First-principles data

## polar orthorhombic (Pca21) HfO2 with Be on 3.12% of the cation sites and compensating vacancies on 1.56% of the O sites, (001) film at 0% biaxial strain, one quasi-random Hf31BeO63 cell, uniform polarization reversal through the tetragonal structure
LDA results
remark: not checked against measurements; the tetragonal structure is distorted
barrier height for polarization switching: 48.3 meV per formula unit
relative energy of the reversed state (initial state = 0, dopants not redistributed): 4.2 meV per formula unit
½ΔP on switching, c-axis component: 53.1 μC/cm2

## arsenic at the Σ17 (530)[001] symmetric tilt boundary of bcc Mo, 0.87 nm² per solute atom
r2SCAN results
remark: not checked against measurements
free surface segregation energy E_seg (bulk Mo substitutional reference, as-cleaved solute site, exothermic negative): -2.93 eV

## 4H-SiC(0001), with one H on each top Si atom, reaction Si-H* + SiH3(NiPr2) → Si-SiH3* + HNiPr2 (ligand exchange on a hydrogen-ended surface), lateral cell size 0.98 nm²
transition-state theory on rev-vdW-DF2//r2SCAN+rVV10 results
remark: not checked against measurements; a lower path may exist; on the hexagonally stacked one of this polytype's two terraces
log10 of the first-order rate constant in s⁻¹ for barrier crossing from the adsorbed state at 100 °C: -14.4
log10 of the first-order rate constant in s⁻¹ for barrier crossing from the adsorbed state at 200 °C: -8.8
log10 of the first-order rate constant in s⁻¹ for barrier crossing from the adsorbed state at 300 °C: -5.2
log10 of the first-order rate constant in s⁻¹ for barrier crossing from the adsorbed state at 400 °C: -2.7

## MoF₅_ads + Si_ads → MoF₄_ads + SiF_ads on the tetragonal MoSi₂(110) surface terminated by both Mo and Si
r2SCAN+rVV10//rev-vdW-DF2 results
remark: this method puts whole depositions too far uphill
surface reaction energy ΔE, each adsorbate in its own cell: -0.80 eV

## O interstitial near the amorphous SiO₂/amorphous InGaZnO₄ interface, site 5.7 Å into a-InGaZnO₄ as measured from interface 1, bonding partners 1 In + 1 O + 1 Zn and 2 Ga + 1 In + 1 Zn in charge states +2 and -2, respectively
TASK results
remark: one site in one model; the glass itself may hold the carrier; includes a wider rearrangement of the stack; the defect moves or rebonds away from this site; not converged with the cell's size; its depth differs with its charge; the same calculation in HSE06 missed its lab check
E(0/-2) − EV, with EV of amorphous InGaZnO₄: 0.92 eV

## surface reaction COOH* → CO* + OH* on θ-phase CuAl₂(101) (Al/Cu termination)
harmonic transition-state theory on rev-vdW-DF2 results
remark: this method missed its lab check on barriers; the saddle is mainly another motion than the bond's breaking
log10(kf/s⁻¹) at 200 °C: 6.3
log10(kf/s⁻¹) at 300 °C: 7.6
log10(kf/s⁻¹) at 400 °C: 8.4
log₁₀(k_−1/s⁻¹), reverse step, per site with θ = 1 for each reacting adsorbate, T = 300 °C: 2.6

## amorphous InGaZnO4, reaction Zn-O + H2 → Zn-H + H-O of one molecule with one Zn-O bond, at one 1.99 Å bond picked as typical, with the attacked Zn bonded to 4 O, and the leaving O to 3 Zn and 1 In at angles of 107°, 108° and 126° to the bond
rev-vdW-DF2 on r2SCAN+rVV10 geometries results
remark: not checked against measurements; a learned potential made the glass; the search is unsure in glasses with a metal
energy of the unreacted molecule adjacent to the bond vs. the isolated molecule and guest-free glass: 0.86 eV

## N atom adsorbed on the Rh(100) surface
rev-vdW-DF2 results
q_Bader(ads): -0.78 e
work function change upon adsorption at one adsorbate per 1.16 nm²: 0.05 eV
upper end of the adsorbate's harmonic vibrational spectrum: 361 cm-1

## Ga-Zn-O in the amorphous phase (Ga:Zn at. ratio 1:2), O atom (bonded to 2 Ga and 1 Zn; 2.67 Å from the defect) at interstitial H (charge -1; as a hydroxyl; nearest metals Zn at 2.4 Å, Zn at 2.4 Å, Zn at 2.7 Å, Zn at 2.9 Å and Ga at 3.3 Å)
r2SCAN results
remark: not checked against measurements; a learned potential made the glass; metals trap two of the electrons, and in HSE06 such forms are almost never as stable as charge +1; includes a lasting rearrangement of the glass; without the cell's charged background, about 0.2 eV higher per unit of positive charge; with the core hole its sign may differ
O 1s XPS binding energy shift (initial-state approximation) referenced to the mean of all O sites in the defect-free film: -0.10 eV
O 1s binding energy shift without final-state effects, relative to the same atom in the absence of the defect: -0.13 eV

## WO₂Cl* on Si-terminated tetragonal WSi₂(112) with O* preadsorbed at 12.9 nm⁻², lateral cell area: 1.24 nm²
optB88-vdW//rev-vdW-DF2 results
remark: the same calculation in rev-vdW-DF2 missed its lab check on clean surfaces; the surface itself rearranges; the layer rearranges into a higher form than its reference, and a lower one may exist; may include a further rebuilding of the surface
Ead (negative = bound): -3.20 eV
change in adsorbate binding energy from the clean surface (positive = weakened, negative = strengthened): 1.52 eV

## gas-phase ligand exchange NbCp(CO)4 + Al(CH3)3 → Nb(CH3)(CO)4 + Al(CH3)2Cp
PBE0-D3(BJ)//ωB97X-D3(BJ) results
remark: not checked against measurements; the saddle lies below the separated products; part of the path wasn't followed, so the barrier may be higher
enthalpy of activation at 298 K measured from the separated reactants along the singlet path: 147.2 kJ mol⁻¹

## O-site N near the a-Al₂O₃/a-InGaZnO₄ interface, 2.6 Å deep in the a-Al₂O₃ layer measured from interface 2, bonded to 2 Al
HSE06 results
remark: one site in one model; includes a wider rearrangement of the stack; not converged with the cell's size; an unsure charge correction; its depth differs with its charge; this method missed its lab check; includes rebonding
mass-weighted displacement ΔQ between charge states +5 and +4: 8.2 amu^½ Å

## diamond-cubic Ge, H–Si defect pair (Hᵢ–Si_Ge), most stable configuration of each charge state
HSE06 results
Fermi level above EV at which the stable charge state changes between +1 and -1, for a hydrostatic volume change of -1.5%: 0.259 eV
Fermi level above EV at which the stable charge state changes between +1 and -1, for a hydrostatic volume change of +1.5%: 0.320 eV
thermodynamic transition level +1/-1 above the valence band edge for -2% biaxial strain on (001), in the most stable defect orientation: 0.132 eV
thermodynamic transition level +1/-1 above the valence band edge for +2% biaxial strain on (001), in the most stable defect orientation: 0.161 eV
CTL (+1/-1) from the valence band edge at -1% strain, [110] uniaxial loading, most favourable orientation: 0.214 eV
CTL (+1/-1) from the valence band edge at +1% strain, [110] uniaxial loading, most favourable orientation: 0.265 eV

## Sb₂Te₃, Sb recoil, tetradymite, 6 × Te coordination, 140-atom box at 0 K, r2SCAN+rVV10 equilibrium lattice, recoil about 3° off [10-10] and 42° off a bond, impact parameter 2.1 Å to the Te atom 2.4 Å downstream, one 9.95 eV trajectory
HSE06 on r2SCAN geometries results
remark: not checked against measurements
maximum potential energy along the trajectory relative to the perfect crystal: 7.10 eV

## monoclinic ZrO2 in P21/c, interstitial N, net spin 0 μB at charge +1 and 1 μB at charge 0, in a metastable form at charge +1
DD-r2SCAN results
remark: a lower electronic state was found; one charge is never the lowest (negative U); one vibration describes it poorly; from an extrapolated curve; such barriers missed their lab check, and real ones can be far lower
classical electron capture barrier at charge +1 from the configuration coordinate diagram: 0.19 eV

## HfZrO₄ in Pc, No. 7, La–Al defect pair (La_Hf–Al_Zr), polar orthorhombic phase, Hf and Zr in alternate (001) planes, charge -1, spin 1/2, about C1 symmetry, nucleus: Zr with 7 O at 2.02 to 2.36 Å, 3.66 Å from the atom with the most spin
DD-PBE0 on HSE06 geometries results
remark: this charge is never the stable one; the isotropic part is numerically unsure by about 3 MHz; the isotropic part lacks core polarization
⁹¹Zr isotropic hyperfine coupling constant: 1.36 MHz